First-principles data

According to r²SCAN shifted to the HSE06 gap, Ba2La4Ti5O18 (space group No. 160) has a static index of refraction (electronic only) of 2.27, a high-frequency relative permittivity of 5.15, a real part of the complex refractive index at 589 nm of 2.34, a long-wavelength birefringence of 0.052, a double refraction for 589 nm light of 0.058 and an Abbe number (ν_d) of 23. At the r²SCAN+rVV10 shifted to the HSE06 gap level, Cs2RbPuCl6 (space group No. 14) shows a static index of refraction (electronic only) of 1.57, a high-frequency relative permittivity of 2.48, a real part of the complex refractive index at 589 nm of 1.59, a long-wavelength birefringence of 0.009, a double refraction for 589 nm light of 0.010 and an Abbe number (ν_d) of 58. According to r²SCAN+rVV10 shifted to the HSE06 gap, C28H34CuN4O6 (space group No. 2) has a static index of refraction (electronic only) of 1.66, a high-frequency relative permittivity of 2.77, a real part of the complex refractive index at 589 nm of 1.69, a long-wavelength birefringence of 0.179, a double refraction for 589 nm light of 0.197 and an Abbe number (ν_d) of 35. According to r²SCAN+rVV10 shifted to the HSE06 gap, LiAgMgBr4 (space group No. 74) has a static index of refraction (electronic only) of 1.87, a high-frequency relative permittivity of 3.50, a real part of the complex refractive index at 589 nm of 1.91, a long-wavelength birefringence of 0.023, a double refraction for 589 nm light of 0.024 and an Abbe number (ν_d) of 30. According to r²SCAN+rVV10 shifted to the HSE06 gap, CsLiSiAs2 (space group No. 67) has a static index of refraction (electronic only) of 2.57, a high-frequency relative permittivity of 6.60, a real part of the complex refractive index at 589 nm of 2.97, a long-wavelength birefringence of 0.350, a double refraction for 589 nm light of 0.562 and a direct absorption edge (α = 1 μm⁻¹) of 1.98 eV. According to r²SCAN+rVV10 shifted to the HSE06 gap, C12H16O3S (space group No. 4) has a static index of refraction (electronic only) of 1.71, a high-frequency relative permittivity of 2.92, a real part of the complex refractive index at 589 nm of 1.74, a long-wavelength birefringence of 0.120, a double refraction for 589 nm light of 0.135 and an Abbe number (ν_d) of 32. At the r²SCAN+U+rVV10 shifted to the HSE06 gap level, InTiSnCl6 (space group No. 5) shows a static index of refraction (electronic only) of 2.05, a high-frequency relative permittivity of 4.21, a real part of the complex refractive index at 589 nm of 2.16, a long-wavelength birefringence of 0.165, a double refraction for 589 nm light of 0.214 and a direct absorption edge (α = 1 μm⁻¹) of 2.62 eV. At the r²SCAN+rVV10 shifted to the HSE06 gap level, C20H20Cl2MnN4O2 (space group No. 2) shows a static index of refraction (electronic only) of 1.79, a high-frequency relative permittivity of 3.22, a real part of the complex refractive index at 589 nm of 1.84, a long-wavelength birefringence of 0.386, a double refraction for 589 nm light of 0.438 and an Abbe number (ν_d) of 19. At the r²SCAN shifted to the HSE06 gap level, CsBa2IO6 (space group No. 148) shows a static index of refraction (electronic only) of 1.81, a high-frequency relative permittivity of 3.28, a real part of the complex refractive index at 589 nm of 1.84, a long-wavelength birefringence of 0.007, a double refraction for 589 nm light of 0.008 and an Abbe number (ν_d) of 45. At the r²SCAN shifted to the HSE06 gap level, SrHg2CdF8 (space group No. 119) shows a static index of refraction (electronic only) of 1.64, a high-frequency relative permittivity of 2.70, a real part of the complex refractive index at 589 nm of 1.67, a long-wavelength birefringence of 0.001, a double refraction for 589 nm light of 0.001 and an Abbe number (ν_d) of 44. According to r²SCAN+U+rVV10 shifted to the HSE06 gap, KAgVBr6 (space group C2) has a static index of refraction (electronic only) of 2.20, a high-frequency relative permittivity of 4.85, a real part of the complex refractive index at 589 nm of 2.43, a long-wavelength birefringence of 0.475, a double refraction for 589 nm light of 1.423 and a direct absorption edge (α = 1 μm⁻¹) of 1.25 eV. According to r²SCAN shifted to the HSE06 gap, Na5TlO4 (space group Pbca) has a static index of refraction (electronic only) of 1.82, a high-frequency relative permittivity of 3.30, a real part of the complex refractive index at 589 nm of 1.96, a long-wavelength birefringence of 0.035, a double refraction for 589 nm light of 0.030 and a direct absorption edge (α = 1 μm⁻¹) of 2.56 eV.